Pt2BiLiO4 in P4/nmm, temperature: 300; DFT (r2SCAN); relative weight of four-phonon processes in the scattering of heat-conducting phonons at 300 K (r2SCAN Boltzmann transport) 5 %; phonon mean free path at 50% cumulative lattice thermal conductivity at 300 K (BTE, r2SCAN) 73.8 nm
In5CuSe8 in P-4; DFT (r2SCAN); average volume per atom 28 Å³ per atom
Ag3SbI6 in R3; r2SCAN+rVV10; E_form -0.3 eV/atom
RuLaGe in P4/nmm; r2SCAN+rVV10; magnetic moment 0.0 Bohr magnetons per atom